Simulation summary

CO adsorbed on Mo(110) precovered with 6.2 O per nm², 1.12 nm² cell / rev-vdW-DF2 / nearest-neighbour C_ads–Mo_surf distance: 2.02 angstrom / internal C-O bond length of the adsorbate: 1.17 angstrom